Calculated properties

transition-state theory on r2SCAN+rVV10 gives HfCl4 adsorbed on a full inhibitor layer of acetylacetone (enol) (bound by Hacac + OH* → C5H7O2* + H2O; 3.6 per nm²) on a-Al2O3 with a surface OH coverage of 7.2 per nm² (1.11 nm² supercell, gas pressure 10 Pa) (remark: not checked against measurements; one patch of a glass that a learned potential made; the slab has a lower form; with estimated vibrations) a common logarithm of the fraction of sites occupied by the intact molecule at equilibrium at 250 °C, disregarding reactions of 0.0.
transition-state theory on optB88-vdW//r2SCAN+rVV10 gives bis(cyclopentadienyl)dihydridomolybdenum adsorbed on a full inhibitor layer of bis(dimethylamino)dimethylsilane (bound by SiMe2(NMe2)2 → SiC4H12N* + C2H6N*; 1.1 per nm²) on bare TiN(100) slab (1.78 nm² supercell, gas pressure 10 Pa) (remark: not checked against measurements; its electronic state is in doubt; with estimated vibrations) a common logarithm of the fraction of sites occupied by the intact molecule at equilibrium at 250 °C, disregarding reactions of -6.1.
transition-state theory on r2SCAN+rVV10 predicts that 1,2-ethanedithiol adsorbed on a-SiO2 with a surface OH coverage of 4.1 per nm² (1.45 nm² supercell, gas pressure 10 Pa) (remark: not checked against measurements; one patch of a glass that a learned potential made; the slab has a lower form) has a common logarithm of the fraction of sites occupied by the intact molecule at equilibrium at 250 °C, disregarding reactions of -4.7.
transition-state theory on optB88-vdW//r2SCAN+rVV10 gives AlCl3 adsorbed on a full inhibitor layer of (dimethylamino)trimethylsilane (bound by SiMe3(NMe2) → SiC5H14N* + ½ H2; 1.9 per nm²) on clean Ru(0001) (1.57 nm² supercell, gas pressure 10 Pa) (remark: not checked against measurements; the inhibitors move aside, over an unknown barrier; with estimated vibrations) a common logarithm of the fraction of sites occupied by the intact molecule at equilibrium at 250 °C, disregarding reactions of 0.0.
transition-state theory on r2SCAN+rVV10 gives MoO2Cl2 adsorbed on a full inhibitor layer of butanoic acid (bound by nPrCOOH + NH2* → C4H7O2* + NH3; 4.3 per nm²), less one molecule per cell, on amorphous Si3N4 with 4.3 NH2 and 4.3 NH per nm² (1.16 nm² cell, gas at 10 Pa) (remark: not checked against measurements; one patch of a glass that a learned potential made; the slab has a lower form; with estimated vibrations) a common logarithm of the fraction of sites occupied by the intact molecule at equilibrium at 400 °C, disregarding reactions of -7.2.
transition-state theory on ωB97M-V//r2SCAN+rVV10 gives Mo(CO)6 adsorbed on a-HfO2 with a surface OH coverage of 6.7 per nm² (1.19 nm² supercell, gas pressure 10 Pa) (remark: not checked against measurements; one patch of a glass that a learned potential made) a common logarithm of the fraction of sites occupied by the intact molecule at equilibrium at 250 °C, disregarding reactions of -6.0.
transition-state theory on HSE06-D3(BJ)//r2SCAN+rVV10 predicts that tricarbonyl(trimethylenemethane)ruthenium adsorbed on a full inhibitor layer of acetic acid (bound by AcOH + OH* → C2H3O2* + H2O; 3.4 per nm²), less one molecule per cell, on W native oxide, modeled as a-WO3 with 4.1 OH/nm² (1.46 nm² supercell, gas pressure 10 Pa) (remark: not checked against measurements; one patch of a glass that a learned potential made; with estimated vibrations) has a common logarithm of the fraction of sites occupied by the intact molecule at equilibrium at 250 °C, disregarding reactions of -5.8.
transition-state theory on ωB97M-V//r2SCAN+rVV10 gives tricarbonyl(2,3-dimethylbutadiene)ruthenium adsorbed on amorphous TiO2 with 4.1 OH per nm² (1.46 nm² cell, gas at 10 Pa) (remark: not checked against measurements; its electronic state is in doubt; one patch of a glass that a learned potential made) a common logarithm of the fraction of sites occupied by the intact molecule at equilibrium at 250 °C, disregarding reactions of -4.9.
transition-state theory on rev-vdW-DF2//r2SCAN+rVV10 gives tetrakis(dimethylamido)hafnium adsorbed on a full inhibitor layer of butanal (bound by butanal → C4H7O* + ½ H2; 5.9 per nm²), less one molecule per cell, on bare Mo(110) (1.54 nm² cell, gas at 10 Pa) (remark: not checked against measurements; with estimated vibrations) a common logarithm of the fraction of sites occupied by the intact molecule at equilibrium at 250 °C, disregarding reactions of -10.0.
transition-state theory on r2SCAN+rVV10 gives (tert-butyl)phosphine adsorbed on clean Si(100)-p(2×2) with buckled dimers (1.18 nm² supercell, gas pressure 10 Pa) a common logarithm of the fraction of sites occupied by the intact molecule at equilibrium at 250 °C, disregarding reactions of 0.0.
transition-state theory on r2SCAN+rVV10 gives bis(ethylbenzene)molybdenum adsorbed on a full inhibitor layer of 3-hexyne (bound by hexyne → C6H9* + ½ H2; 3.4 per nm²), less one molecule per cell, on clean W(110) (1.48 nm² supercell, gas pressure 10 Pa) (remark: not checked against measurements; a structure isn't fully relaxed; with estimated vibrations) a common logarithm of the fraction of sites occupied by the intact molecule at equilibrium at 250 °C, disregarding reactions of -5.2.
transition-state theory on rev-vdW-DF2//r2SCAN+rVV10 gives bis(cyclopentadienyl)ruthenium adsorbed on a full inhibitor layer of ethanol (bound by EtOH → C2H5O* + ½ H2; 4.7 per nm²) on clean Cu(111) (1.48 nm² supercell, gas pressure 10 Pa) (remark: not checked against measurements; the inhibitors move aside, over an unknown barrier; with estimated vibrations) a common logarithm of the fraction of sites occupied by the intact molecule at equilibrium at 250 °C, disregarding reactions of -8.8.
transition-state theory on optB88-vdW//r2SCAN+rVV10 predicts that MoCl5 adsorbed on a full inhibitor layer of acetylacetone (enol) (bound by Hacac → C5H7O2* + ½ H2; 2.7 per nm²), less one molecule per cell, on clean Co(0001) (1.47 nm² supercell, gas pressure 10 Pa) (remark: not checked against measurements; the inhibitors move aside, over an unknown barrier; with estimated vibrations) has a common logarithm of the fraction of sites occupied by the intact molecule at equilibrium at 400 °C, disregarding reactions of 0.0.
transition-state theory on rev-vdW-DF2//r2SCAN+rVV10 gives tricarbonyl(trimethylenemethane)ruthenium adsorbed on a full inhibitor layer of acetic acid (bound by AcOH + OH* → C2H3O2* + H2O; 5.6 per nm²) on Cu2O(100) slab with 5.6 bridge-bonded OH per nm² (native Cu oxide model) (1.43 nm² supercell, gas pressure 10 Pa) (remark: not checked against measurements; with estimated vibrations) a common logarithm of the fraction of sites occupied by the intact molecule at equilibrium at 250 °C, disregarding reactions of -10.9.
transition-state theory on HSE06-D3(BJ)//r2SCAN+rVV10 gives RuO4 adsorbed on a-Ta2O5 with a surface OH coverage of 4.7 per nm² (1.27 nm² supercell, gas pressure 10 Pa) (remark: not checked against measurements; one patch of a glass that a learned potential made; the slab has a lower form) a common logarithm of the fraction of sites occupied by the intact molecule at equilibrium at 250 °C, disregarding reactions of -4.4.
transition-state theory on HSE06-D3(BJ)//r2SCAN+rVV10 gives tricarbonyl(trimethylenemethane)ruthenium adsorbed on a full inhibitor layer of butylphosphonic acid (bound by BuPO3H2 + OH* → PC4H10O3* + H2O; 4.5 per nm²), less one molecule per cell, on hydroxylated m-ZrO2(-111) with 4.5 × 10¹⁴ bridging OH/cm² (1.33 nm² supercell, gas pressure 10 Pa) (remark: not checked against measurements; the reference layer relaxed to a lower form; with estimated vibrations) a common logarithm of the fraction of sites occupied by the intact molecule at equilibrium at 250 °C, disregarding reactions of -9.0.